Calculated properties

## CsScH2P2O8 [P21/c, monoclinic], +1.5% strain applied along the [100] axis
r2SCAN results
total (electronic + ionic) dielectric constant: 7.9

## TaWNb2S8 [P3m1]
r2SCAN results
N(E) within ~0.4 eV of EF: 0.501 states/eV per atom

## InNiGaF6 [P312]
PET-OMat-S (machine-learned potential) results
cell volume per atom: 16.4 Å³/atom

## Zr2NbB6 [R-3m]
rMS-RPBEl results
cell volume per atom: 9.9 Å³/atom

## neon (Ne) [Im-3m, cubic]
GLLB-SC results
remark: doubtful
hole effective mass (harmonic mean over directions): 2.411 mₑ

## FeCu3 [Cmcm, orthorhombic]
PBEsol results
cell volume per atom: 11.5 Å³/atom

## RuAg7 [I4/mmm]
HISS results
N(E) within ~0.4 eV of EF: 0.256 states/eV per atom
max. atomic spin moment ms: 1.995 μ_B

## D0a TaNi3
r2SCAN results
longest Ni–neighbour distance in the first coordination sphere: 2.680 Å

## Cs2NaBi [P63/mmc, hexagonal]
PET-MAD-S 1.6 (machine-learned potential) results
Voigt–Reuss–Hill shear modulus: 8.98 GPa
Hill Young's modulus EH: 20.86 GPa
single-crystal elastic constant C11: 26.55 GPa
single-crystal elastic constant C12: 4.22 GPa
single-crystal elastic constant C13: 4.55 GPa
single-crystal elastic constant C33: 15.32 GPa

## CaPdSi2Ge [I4mm]
HISS results
N(E) within ~0.2 eV of EF: 0.239 states/eV per atom

## Cs2PbCl4 [C2/m, monoclinic]
PET-OMat-S (machine-learned potential) results
Voigt–Reuss–Hill shear modulus: 6.04 GPa
Hill Young's modulus EH: 15.40 GPa
Poisson's ratio (Voigt–Reuss–Hill average): 0.275
longitudinal sound velocity vl (polycrystalline): 2.235 km/s
S-wave velocity of the polycrystalline material: 1.244 km/s
Debye characteristic temperature from elastic data: 123.4 K

## MnS [P42/mnm], at 5 GPa
PBEsol+DMFT results
theoretical band-gap energy: 1.35 eV

## rubidium germanium chloride (RbGeCl3) [Amm2, orthorhombic]
r2SCAN results
enthalpy of formation: -1.45 eV atom⁻¹

## NaScSe2 [P63/mmc, hexagonal]
TM results
theoretical minimum vertical band gap: 2.075 eV

## Rh2O3(II)-type Fe2O3 [Pbcn], -1.5% biaxial strain in the (100) plane
HSE06 results
net magnetization: 2.00 Bohr magnetons per atom
measured: unstrained Fe2O3 (γ, defect spinel, Fd-3m): saturation moment per atom 0.5 μB

## 15R-zinc sulfide, +1.5% (0001) biaxial strain
r2SCAN results
hole effective mass (harmonic mean over directions): 0.446 mₑ
E_strained − E_unstrained: 4.261 meV per atom
mean in-plane stress σ∥ (positive = tensile): 2.367 GPa
measured: unstrained ZnS (phase not stated): hole mass 0.59 m_e

## Ru3AgCu4 [P2/m, monoclinic], keeping the Co3AgCu4 lattice
PBEsol results
N(E) within ~0.2 eV of EF: 0.892 states/eV per atom

## Ti2Cu2Co2ZnAl [P-4m2, tetragonal]
r2SCAN+rVV10 results
N(E) within ~0.2 eV of EF: 0.861 states/eV per atom

## Sc2AlNbO7 [C2/m, monoclinic], C2/m-ordered, unlike-pair fraction 100%
HSE12 results
energy at which optical absorption first reaches 10 per micrometre: 6.369 eV
reflectance at 589 nm: 9.380 %
index of refraction n for 589 nm light: 1.883
extinction coefficient k at 589 nm: 0.000
index of refraction n for 193 nm light: 2.600
extinction coefficient k at 193 nm: 0.190

## Hf6NO [R-3, rhombohedral], 6 GPa
r2SCAN results
theoretical band-gap energy: 0.00 eV

## Ba2NiP2 [I4/mmm]
HSE06 results
remark: doubtful
theoretical band-gap energy: 0.86 eV

## ordered Mg0.25Cd0.75S0.5Se0.5 [R3m, rhombohedral]
PBEsol results
effective mass of electrons: 0.11 mₑ

## Ta2MnPt9 [P4/mmm, tetragonal]
AM05 results
N(E) within ~0.4 eV of EF: 0.415 states/eV per atom
spin polarization ratio near the Fermi energy: -2.37 %
max. atomic spin moment ms: 4.046 μ_B

## CoCuAl [Imma]
PBEsol results
volumetric mass density: 6.777 g/cm3
mean NN distance: 2.425 Å
lattice constant a: 4.572 Å
unit-cell edge length b: 4.991 Å
lattice constant c: 6.420 Å
mean distance between the cobalt site and the 16 closest atoms: 2.788 Å

## gallium arsenide (GaAs) [P63/mmc, hexagonal], keeping the AlAs lattice
r2SCAN results
N(E) within ~0.2 eV of EF: 0.356 states/eV per atom
average band velocity magnitude at EF: 8.125 10⁵ m/s

## V2Ru4ZnSi [P4/nmm, tetragonal], ε_biax = +4.5% in the (100) plane, all other strains zero
SG4 results
N(E) within ~0.4 eV of EF: 0.449 states/eV per atom

## ZrCu4Zn [F-43m, cubic]
HSE06 results
softest optical mode frequency at q = 0 (negative if unstable): 97.83 cm⁻¹

## Sc2Rh4Ag2B [I4/mmm, tetragonal]
r2SCAN results
N(E) within ~0.2 eV of EF: 0.265 states/eV per atom

## GaB3N3P [Amm2, orthorhombic]
PBEsol results
remark: doubtful
reflectance at 589 nm: 23.62 %
index of refraction n for 589 nm light: 2.426
extinction coefficient k at 589 nm: 0.984

## SrCa2Cu9 [R-3m, rhombohedral]
r2SCAN results
cell volume per atom: 16.4 Å³/atom

## ordered Y2S0.5Se2.5 [C2/m, monoclinic]
r2SCAN results
effective mass of electrons: 0.41 mₑ

## T′-lanthanum cuprate [I4/mmm, tetragonal], shear strain of +3.6% between the [100] and [001] directions
PBEsol results
remark: doubtful
shear stress σs: 1.723 GPa